Computed values

Ru(0001) slab with an ordered (2×2) overlayer of O adatoms in threefold hcp positions (¼ monolayer), surface Ru atom (bonded to 9 Ru, and to F of the adsorbate; 1.2 Å below the adsorbate-free surface's top heavy atom) beside reacted NF3 (split into FN (on Ru) and 2 × F (on Ru)), coverage 0.99 per nm² by r2SCAN+rVV10 (remark: other products may be lower) -> shortest bond length Ru-Ru 2.56 Å, longest bond length Ru-Ru 2.73 Å, bond length Ru-F (to the adsorbate) 1.91 Å